compound, space group, case, functional, remark, result
Ni2Cu3, R-3m, +1% uniaxial strain along [0001], MACE-MPA-0 (machine-learned potential), -, energy difference ΔE with respect to the unstrained lattice 0.891 meV/atom; stress along the uniaxial loading direction (positive for tension) 2.482 GPa
InGaAsSb, "R3m, no. 160", "+1.5% biaxial strain in the (0001) plane, other dimensions held", DFT-PBE, -, energy difference ΔE with respect to the unstrained lattice 4.475 meV/atom; mean in-plane stress (negative in compression) 1.615 GPa
SnSi2O6, "C222, no. 21", +3% uniaxial strain along [010], PET-OMat-S (machine-learned potential), -, energy difference ΔE with respect to the unstrained lattice 2.357 meV/atom; stress along the uniaxial loading direction (positive for tension) 1.618 GPa
lithium orthogermanate (Li4GeO4), "P-1, no. 2", +2% biaxial strain in the (001) plane, rigid-ion Morse (force field), -, energy difference ΔE with respect to the unstrained lattice 3.089 meV/atom; mean in-plane stress (negative in compression) 2.430 GPa
HfSn3S8, -, "2D form, -1% biaxial strain in its plane", DFT-PBE, -, energy difference ΔE with respect to the unstrained lattice 2.178 meV/atom; mean in-plane stress (σxx + σyy)/2 (negative in compression) -0.871 N/m
Ca2OsH6, "Fm-3m, no. 225", -1% biaxial strain in the (110) plane, DFT-r2SCAN, -, energy difference ΔE with respect to the unstrained lattice 0.898 meV/atom; mean in-plane stress (negative in compression) -1.385 GPa
tungsten disulfide (WS2), -, "2D form, +1.5% biaxial strain in its plane", DFT-PBEsol, -, energy difference ΔE with respect to the unstrained lattice 6.855 meV/atom; mean in-plane stress (σxx + σyy)/2 (negative in compression) 2.637 N/m
Ta3Ti2WN6, "P3, no. 143", "+2.4% biaxial strain in the (0001) plane, other dimensions held", CHGNet 0.3.0 (machine-learned potential), -, energy difference ΔE with respect to the unstrained lattice 15.01 meV/atom; mean in-plane stress (negative in compression) 8.283 GPa
MnFeNi, "P3m1, no. 156", -2.25% uniaxial strain along [0001], MEAM (force field), -, energy difference ΔE with respect to the unstrained lattice 3.873 meV/atom; stress along the uniaxial loading direction (positive for tension) -4.717 GPa
SnSiO4, C2221, +2% biaxial strain in the (001) plane, DFT-PBEsol, -, energy difference ΔE with respect to the unstrained lattice 0.378 meV/atom; mean in-plane stress (negative in compression) 0.411 GPa
strontium titanate (SrTiO3), "Amm2, no. 38", -3% uniaxial strain along [001], DFT (LDA), doubtful, energy difference ΔE with respect to the unstrained lattice 10.90 meV/atom; stress along the uniaxial loading direction (positive for tension) -10.12 GPa
ScHf3Al12, P4mm, -1% uniaxial strain along [001], SevenNet-l3i5 (machine-learned potential), -, energy difference ΔE with respect to the unstrained lattice 0.539 meV/atom; stress along the uniaxial loading direction (positive for tension) -0.972 GPa
LuFe2O4, C2/m, +1% biaxial strain in the (001) plane, MACE-MPA-0 (machine-learned potential), -, energy difference ΔE with respect to the unstrained lattice -4.111 meV/atom; mean in-plane stress (negative in compression) 1.809 GPa
α-gallium oxide, -, -1% uniaxial strain along [0001], GFN1-xTB (tight binding), -, energy difference ΔE with respect to the unstrained lattice 0.603 meV/atom; stress along the uniaxial loading direction (positive for tension) -1.859 GPa
InAlN2, "Pmc21, no. 26", "+2.4% biaxial strain in the (001) plane, other dimensions held", DFT (LDA), -, energy difference ΔE with respect to the unstrained lattice 17.42 meV/atom; mean in-plane stress (negative in compression) 8.855 GPa
silica (SiO2), "Fd-3m, no. 227", "+2.4% uniaxial strain along [001], other dimensions held", DFT-PBE, -, energy difference ΔE with respect to the unstrained lattice 5.563 meV/atom; stress along the uniaxial loading direction (positive for tension) 4.341 GPa